Calculated properties

Q: What does r²SCAN+rVV10 give for the 180° domain wall on (31-40) in wurtzite ZnO (an IDB* with a kink every 3½ cells, whose step moves those kinks, at -2% biaxial strain across the polar axis)?
A: The mean bond length of Zn (inside a domain) is 1.954 Å, the mean bond length of Zn (at the wall) is 1.951 Å and the mean bond length of Zn (at the moving wall's transition state) is 1.948 Å.